Q: What does r2SCAN+U+rVV10 give for monoclinic Ga₂I₈Mn (C2/m, no. 12)?
A: The calculated direct band gap is 2.17 eV and the calculated energy gap including spin-orbit interaction is 1.84 eV.

Task: estimate the HSE06 result for trigonal HHgPSi (P3m1, no. 156).
Answer: calculated direct band gap 2.00 eV, calculated energy gap including spin-orbit interaction 1.27 eV and calculated E_g^dir (with SOC) 1.93 eV